DFT results

compound  space group  case  functional  remark  result
LaAlGeO5  C2/c  neutral Ge vacancy, 48-atom cell  CAM-B3LYP  -  computed widest gap near the Fermi level 8.848 eV; computed gap between filled and empty levels 8.848 eV
IrCo₇Ni₂  C2/m  -  DFT (PBEsol)  -  volume 10.9 Å³/atom
LaIrGe (001)  P2₁3  film thickness 6.5 Å  r2SCAN meta-GGA  -  density of states within about 0.2 eV of the Fermi level 0.677 states/eV per atom
ScAu₈Ga₂  C2/m  -  HISS  -  density of states within about 0.4 eV of the Fermi level 0.211 states/eV per atom
InGa₆AlSb₈  P1  neutral Ga vacancy (VGa) (site 1 of 6), supercell size: 32 atoms, reference: pure elements  HSE06 hybrid DFT  doubtful: it includes the strain energy of another functional's geometry  formation energy 2.81 eV
In₅NP₂Sb₂ (112̄0)  R3m  film thickness 4.2 Å  HSEsol  doubtful: this k-mesh is coarse for a metal  electron affinity 3.54 eV
Mo₂S₂SeTe  Pm  two-dimensional crystal, 2-layer stack  r2SCAN+D3(BJ)  -  computed band gap 0.79 eV
IrPt₅Pd₄Si₅  C2  intermediate defect pair  DFT (PBEsol)  doubtful: the cells may differ in a second way, such as a distortion that only some of them made, so their differences needn't come from the stated change  interaction energy of the pair (negative for attraction) 0.034 eV
MgZnHg2STe3  Amm2  -  DFT (PBEsol)  -  bulk modulus 44 GPa
W₂Mo₁₃  P1̄  neutral Mo vacancy (VMo) (site 5 of 7), 30-atom supercell, Mo-rich conditions  PET-OMAD-S (machine-learned potential)  -  formation energy 3.14 eV
LaRh2Zn3  P6/mmm  -  HSEsol  -  density of states within about 0.4 eV of the Fermi level 0.384 states/eV per atom
Cr₆AlP  Pm3̄  Cu on the Cr site (CuCr), 1 out of 24  DFT (PBEsol)  -  substitution energy 1.73 eV